Simulation summary

compound & system & method & remark & result \\
\hline
bare Ru(0001) & bis(ethylcyclopentadienyl)ruthenium adsorbed on a full inhibitor layer of 1,2-ethanedithiol (bound by ethanedithiol → C2H5S2* + ½ H2; 3.2 per nm²), 1.57 nm² cell & r2SCAN+rVV10 & - & shortest distance from the molecule's C to an inhibitor's H 2.37 Å; height of the precursor's Ru above the undisturbed layer's top heavy atom 3.3 Å; net Bader charge of the adsorbed molecule 0.00 e \\
bare TiN(100) & tricarbonyl(trimethylenemethane)ruthenium adsorbed on a full inhibitor layer of pivalic acid (bound by tBuCOOH → C5H9O2* + ½ H2; 3.9 per nm²), 1.78 nm² cell & r2SCAN+rVV10 & its electronic state is in doubt; the reference layer relaxed to a lower form & shortest distance from the molecule's C to an inhibitor's H 2.79 Å; height of the precursor's Ru above the undisturbed layer's top heavy atom 3.7 Å; net Bader charge of the adsorbed molecule -0.01 e \\
amorphous Si3N4 with 4.3 NH2 and 4.3 NH per nm² & bis(ethylcyclopentadienyl)ruthenium adsorbed on a full inhibitor layer of butyltrihydroxysilane (bound by Si(nBu)(OH)3 + NH2* → SiC4H11O3* + NH3; 3.4 per nm²), less one molecule per cell,, 1.16 nm² cell & r2SCAN+rVV10 & one patch of a glass that a learned potential made; the reference layer relaxed to a lower form; the slab has a lower form & shortest distance from the molecule's C to an inhibitor's H 2.10 Å; height of the precursor's Ru above the undisturbed layer's top heavy atom -2.0 Å; net Bader charge of the adsorbed molecule 0.02 e \\
H-passivated Si(100)-2×1 with each dimer atom bonded to one H & tricarbonyl(trimethylenemethane)ruthenium adsorbed on a full inhibitor layer of butylphosphonic acid (bound by BuPO3H2 + H* → PC4H10O3* + H2; 5.1 per nm²), less one molecule per cell,, surface cell area 1.18 nm² & r2SCAN+rVV10 & - & shortest distance from the molecule's C to an inhibitor's H 2.71 Å; height of the precursor's Ru above the undisturbed layer's top heavy atom 1.3 Å \\